{"compound": "HfTiRh6", "space_group": "P4/mmm", "system": "+2.4% biaxial strain in the (001) plane", "method": "DFT (r2SCAN)", "strain normal to the (001) plane [%]": -2.382}
{"compound": "Cs2NiBrCl5", "space_group": "I4mm", "system": "under biaxial strain of +1.2% in the (001) plane", "method": "hybrid DFT (HSE06)", "strain normal to the (001) plane [%]": -0.940}
{"compound": "PtCoCu6", "space_group": "P4/mmm", "system": "+0.8% biaxial strain in the (001) plane", "method": "DFT (PBEsol)", "strain normal to the (001) plane [%]": -1.255}
{"compound": "VPd3", "space_group": "Pm-3m", "system": "+1% biaxial strain in the (001) plane", "method": "DFT (r2SCAN)", "remark": "doubtful: the run may have ended in a false, metastable or unconverged electronic or spin state", "strain normal to the (001) plane [%]": -1.243}
{"compound": "Cs2MoBr5I", "space_group": "I4mm", "system": "under biaxial strain of -2.25% in the (001) plane", "method": "DFT (PBEsol)", "strain normal to the (001) plane [%]": 2.639}
{"compound": "SrZnBiF", "space_group": "P4/nmm", "system": "under biaxial strain of +1% in the (001) plane", "method": "DFT (r2SCAN)", "strain normal to the (001) plane [%]": -1.133}
{"compound": "WV4", "space_group": "I4/m", "system": "under biaxial strain of -1% in the (001) plane", "method": "DFT (r2SCAN)", "strain normal to the (001) plane [%]": 0.956}
{"compound": "YScSe", "space_group": "P4/nmm", "system": "-1.6% biaxial strain in the (001) plane", "method": "DFT (r2SCAN)", "strain normal to the (001) plane [%]": 0.928}
{"compound": "BeAg2SnSe4", "space_group": "I-42m", "system": "under biaxial strain of +1% in the (001) plane", "method": "DFT (r2SCAN)", "strain normal to the (001) plane [%]": -1.125}
{"compound": "LaNiCuSi2", "space_group": "P4/nmm", "system": "under biaxial strain of +1% in the (001) plane", "method": "DFT (r2SCAN)", "strain normal to the (001) plane [%]": -0.910}
{"compound": "Sn4Ta4TeSe3", "space_group": "I4mm", "system": "under biaxial strain of -1% in the (001) plane", "method": "r²SCAN+D3(BJ)", "strain normal to the (001) plane [%]": 0.405}
{"compound": "HfTiZr4Si4", "space_group": "P4/m", "system": "under biaxial strain of -1% in the (001) plane", "method": "DFT (r2SCAN)", "strain normal to the (001) plane [%]": 0.840}